First-principles data

[DD-PBE0 on HSE06 geometries] diamond cubic elemental silicon, Ge-vacancy complex (VSi–GeSi), charge -1, spin 3/2, about C3v symmetry, nucleus: Ge with 3 Si at 2.44 Å, part of the defect, 3.43 Å from the atom with the most spin (remark: the ground state is unsure): atomic spin population (Voronoi partitioning) = 0.279 electrons
[HSE06] beta-trisilicon tetranitride (P6_3/m), As replacing N (AsN), charge +1, spin 1/2, on the N site with 3 Si at a mean 1.73 Å, about C3h symmetry, nucleus: Si with 3 N at 1.70 to 1.71 Å and 1 As at 2.18 Å, 2.18 Å from the atom with the most spin, mean of 3 alike (remark: this charge is never the stable one): atomic spin population (Voronoi partitioning) = 0.012 electrons, PAW-sphere s spin population of the atom = -0.002 electrons, p contribution to the site's PAW-sphere spin magnetisation = -0.005 electrons, d-orbital spin population in the atom's PAW sphere = 0.005 electrons
[r²SCAN on HSE06 geometries] monoclinic hafnium(IV) oxide (P2_1/c), Ru replacing Hf (RuHf), charge -3, spin 1/2, about C1 symmetry, nucleus: Hf with 7 O at 2.07 to 2.33 Å and 1 Ru at 2.67 Å, 2.67 Å from the atom with the most spin (remark: this charge is never the stable one): atomic spin population (Voronoi partitioning) = -0.016 electrons
[HSE06] 4H-carborundum (P6_3mc), defect pair of O in an interstitial position and N in an interstitial position (O_{i}–N_{i}), 4H polytype, charge +2, spin 1/2, about Cs symmetry, nucleus: Si with 4 C at 1.85 to 1.90 Å, 2.77 Å from the atom with the most spin, mean of 2 alike: atomic spin population (Voronoi partitioning) = 0.037 electrons, PAW-sphere s spin population of the atom = 0.006 electrons, p contribution to the site's PAW-sphere spin magnetisation = 0.022 electrons, d-orbital spin population in the atom's PAW sphere = 0.005 electrons